Calculated properties

SrMnRhGe2 (I-4m2) / DFT-r2SCAN / bulk modulus: 78 GPa
C5H6ClN3O (Pnma) / r2SCAN+rVV10 / distance to the next valence band: 0.00 eV
Ca2CuIn3 (Pmm2) / DFT-r2SCAN / interband ε2 (3 eV): 10 / interband ε2 (5 eV): 4.9
HgBiSb (C2/m) / DFT-HSE06 / computed band gap with spin-orbit coupling: 0.00 eV
(H3O)Ag(HSO4)2 (P21/c) / r2SCAN + SOC / valence spin splitting: 0.00 meV / valence spin splitting coefficient α: 0.00 eV Å / conduction spin splitting: 0.00 meV / conduction spin splitting coefficient α: 0.00 eV Å
Bi2CuVO7 (P-1) / DFT-r2SCAN / formation energy: -1.55 eV per atom
C34H22S4 (C2/m) / r2SCAN+rVV10 shifted to the HSE06 gap / refractive index at 589 nm (at 34° from c): 3.32 / refractive index at 589 nm (along b): 0.03 / refractive index at 589 nm (at 24° from a): 1.69
IrPd4In5 (P4/mmm) / DFT-r2SCAN / absorption of a small sphere in water (400 to 700 nm): 25 μm²/μm³ / absorption of a small sphere in water (700 to 1350 nm): 6.3 μm²/μm³
CaAgGa2Al2 (P-3m1) / DFT-r2SCAN / states at the Fermi level per eV per atom of its element (Ca 3d): 0.31 / states at the Fermi level per eV per atom of its element (Ag 4d): 0.052 / states at the Fermi level per eV per atom of its element (Ga 4s): 0.031 / states at the Fermi level per eV per atom of its element (Ga 4p): 0.36 / states at the Fermi level per eV per atom of its element (Al 3p): 0.21
La3Pt4 (R-3) / DFT-r2SCAN / states at Fermi level with spin-orbit coupling: 0.50 per eV per atom / cohesive energy with spin-orbit coupling: 5.77 eV/atom
PdAg2Zn (P4/mmm) / DFT-r2SCAN / reflectance (450 nm): 54 % / reflectance (550 nm): 64 % / reflectance (633 nm): 68 % / reflectance (650 nm): 68 %
CuNiS2 (I-42d) / DFT-HSE06 / computed band gap: 0.62 eV
Rb4CuAuP2 (C2/m) / DFT-HSE06 / computed band gap: 1.65 eV
MgHf3Ni8 (R3m) / DFT-r2SCAN / volume: 13.2 Å³ per atom
BaVTeO6 (P-31c) / DFT-r2SCAN / field gradient Vzz (Ba): -7.40 ×10²¹ V/m² / field gradient's asymmetry (Ba): 0.02 / quadrupole coupling size (Ba): 42.2 MHz / highest NQR line (Ba): 21.1 MHz / field gradient Vzz (V): -10.6 ×10²¹ V/m² / field gradient's asymmetry (V): 0.10
Ca4Al6PoO12 (I-43m) / r2SCAN shifted to the HSE06 gap / onset of direct absorption at 10 per μm: 4.58 eV / direct absorption at 589 nm: 0.00 per μm / efficiency of an ideal solar cell 0.5 μm thick by direct absorption: 0.5 %
Ca2Sc4Sb3O2 (I4/mmm) / DFT-r2SCAN / field gradient Vzz (Ca): -0.72 ×10²¹ V/m² / field gradient's asymmetry (Ca): 0.00 / quadrupole coupling size (Ca): 0.708 MHz / highest NQR line (Ca): 0.152 MHz / field gradient Vzz (Sc): -3.69 ×10²¹ V/m² / field gradient's asymmetry (Sc): 0.96
NaTi2V3O12 (R-3c) / DFT-r2SCAN / nearest neighbours (V–O): 1.70 Å / nearest neighbours (Ti–O): 1.93 Å / nearest neighbours (Na–O): 2.45 Å
KBaBP2O8 (Cc) / DFT-r2SCAN / electrons per atom (filled shells, K 3p): 6.0 / band centre from the valence band top (filled shells, K 3p): -10.80 eV / electrons per atom (filled shells, Ba 5p): 5.9 / band centre from the valence band top (filled shells, Ba 5p): -10.03 eV / electrons per atom (filled shells, B 2p): 1.1 / band centre from the valence band top (filled shells, B 2p): -6.69 eV
Rb4Pu3SnTe8 (R-3m) / r2SCAN+rVV10 / mean Bader charge (Rb): 0.78 e / mean Bader charge (Pu): 1.63 e / mean Bader charge (Sn): 0.77 e / mean Bader charge (Te): -1.10 e
TaNb3(PO4)6 (R3) / DFT-r2SCAN / mean Bader charge (Ta): 3.17 e / mean Bader charge (Nb): 2.81 e / mean Bader charge (P): 3.92 e / mean Bader charge (O): -1.46 e
Bi2CuF11 (P-1) / r2SCAN+U / nearest neighbours (Cu–F): 1.88 Å / nearest neighbours (Bi–F): 1.98 Å
Pu2NSCl2 (Pmc21) / r2SCAN+rVV10 / magnetisation: 0.77 T
PbPt2O4 (P-1) / DFT-r2SCAN (remark: metallic, and in good metals electrons carry most of the heat) / bulk over shear modulus: 1.84 / longitudinal sound speed: 3.93 km/s / transverse sound speed: 2.21 km/s / mean sound speed: 2.46 km/s / Debye temperature: 308 K / minimum lattice thermal conductivity: 0.83 W/(m K)
SrPd2GeP (I4mm) / DFT-r2SCAN / bulk modulus: 99 GPa
C14H10N2O4PtS4 (P-1) / r2SCAN+rVV10 / field gradient Vzz (N): 1.96 ×10²¹ V/m² / field gradient's asymmetry (N): 0.63 / quadrupole coupling size (N): 0.969 MHz / highest NQR line (N): 0.879 MHz
Sc2MgCu (P4/mmm) / DFT-r2SCAN / volume: 20.4 Å³ per atom
La2MgNiO6 (R-3) / r2SCAN+U / electron effective mass: 1.40 electron masses
SrMgAu (Pnma) / DFT-r2SCAN / plasma frequency: 3.82 eV / rms Fermi velocity: 5.07 ×10⁵ m/s / resistivity times mean free path: 19.1 ×10⁻¹⁶ Ω m² / lowest plasma frequency: 3.35 eV / highest plasma frequency: 4.25 eV / resistivity times mean free path along best axis: 14.9 ×10⁻¹⁶ Ω m²
TbRuB2 (Pnma) / DFT-r2SCAN / mean Bader basin volume (Tb): 14.7 Å³ / mean Bader basin volume (Ru): 16.8 Å³ / mean Bader basin volume (B): 9.2 Å³
Li2CuFeO4 (P2/m) / r2SCAN+U / volume: 8.9 Å³ per atom
Sc3Cu4Si4 (Immm) / DFT-r2SCAN / colour CIELAB (L*): 71 / colour CIELAB (a*): 4 / colour CIELAB (b*): 2 / colour CIELAB (C*): 5